{"formula": "orthorhombic ordered Sr0.25Ca0.75Te", "sg": "Cmmm", "case": "point defect V(Te), site 4i at 0 0.25 0", "xc": "r2SCAN+rVV10 with HSE06 band edges", "remark": "further charges may be stable", "emission FWHM at 300 K for electron capture in charge state +2 [eV]": 0.33}
{"formula": "tetragonal zinc antimonite", "sg": "P4_2/mbc", "case": "point defect Ni(Zn)", "xc": "r2SCAN with HSE06 band edges", "emission FWHM at 300 K for electron capture in charge state +1 [eV]": 0.65}